Simulation summary

Fm-3m BaF2(111) on C2/c LuNbO4(010)
functional: r²SCAN+rVV10 with HSE06 band edges
valence band discontinuity ΔEv (positive if higher in the film): -1.77 eV
conduction band discontinuity ΔEc (positive if higher in the film): 1.86 eV

Fm-3m LiI(100) on Fm-3m SnF3(100)
functional: r²SCAN+rVV10 with HSE06 band edges
valence band discontinuity ΔEv (positive if higher in the film): 1.89 eV
conduction band discontinuity ΔEc (positive if higher in the film): 2.88 eV